First-principles data

Within r²SCAN, cubic Zr-Co-Zn-Al compound ZrCoZnAl (F-43m, #216) is found to have a V/N of 15.0 A^3/atom.